Crystal  Space group  Functional  Remark  Formation energy per atom [eV atom⁻¹]
tetragonal Sr2SnO4  P4_2/ncm, No. 138  SCAN+rVV10  doubtful: it includes the strain energy of another functional's geometry  -2.73
monoclinic GaAl3AsPSb2  Cm, No. 8  DFT-LDA  -  -0.31
orthorhombic Fe2Pt3  Fdd2, No. 43  PET-OMat-S (machine-learned potential)  -  -0.15
tetragonal SrPt2GaAl  I-4m2, No. 119  TM  doubtful: it includes the strain energy of another functional's geometry  -0.78
tetragonal CaY4Rh5  P4/mmm, No. 123  DFT (PBEsol)  -  -0.71
monoclinic Mo2S3Te  C2/m, No. 12  DFT-LDA  doubtful: it includes the strain energy of another functional's geometry  -0.88
Y3PSb2  I4/mmm  hybrid DFT (HSE06)  doubtful: it includes the strain energy of another functional's geometry  -1.50
monoclinic Sn2SiSe3S  Cm, No. 8  DFT (PBEsol)  -  -0.40
trigonal Cs2CeI6  P-3m1, No. 164  DFT (PBEsol)  -  -1.58
TiCu2Ge  P4/mmm  DFT (PBEsol)  -  -0.29
PbMgAsO4Cl  C2/c  SCAN+rVV10  doubtful: it includes the strain energy of another functional's geometry  -1.73
Ba2Cu4Zn5  C2/m  DFT (PBEsol)  -  -0.06
rhombohedral La2AsBi  R-3m, No. 166  hybrid DFT (HSE06)  doubtful: it includes the strain energy of another functional's geometry  -1.54
monoclinic Sb2AsTeSe  C2/m, No. 12  r2SCAN+D3(BJ)  -  -0.11
monoclinic AuHgS  C2/m, No. 12  r2SCAN+rVV10  doubtful: it includes the strain energy of another functional's geometry  -0.17
monoclinic Sr3MgC8  Cm, No. 8  DFT (PBEsol)  -  0.22